With HSE06 ΔSCF on r2SCAN+rVV10 geometries, we obtain for an O atom (in C2H6InO3; bonded to 2 O) of the adsorbed product of the step O-InMe2* + O3 → O-InMe(CH2-OOOH)* (earlier: InMe3 binds at O-H and loses Me as CH4) on hydroxylated α-cristobalite SiO2(101) (single silanols, 4.9 OH/nm²) (0.61 nm⁻² coverage) (remark: its lab check passed, but had no case like this; the product may have lower forms; less sure, as electrons probably drifted into a level that the hole pulls down) a core-level O 1s binding energy (from the vacuum level of the adsorbate-free surface, calibrated to one measured line) of 540.43 eV and a core-level O 1s binding-energy shift (relative to the substrate's own line) of 2.48 eV.
Calculations on the band of the rock of SiH3 bonded to Si (2 modes per cell) at the reacting site after the step Si2H6(g) → SiH3* + SiH3* (at neighbouring atoms of two dimers in one row (bare Si and bare Ge)) on otherwise H-covered Si(001)-2×1 (2.4 nm² cell) with r2SCAN+rVV10 (remark: the product may have lower forms) yield a share of the named motion in the band of 79 %.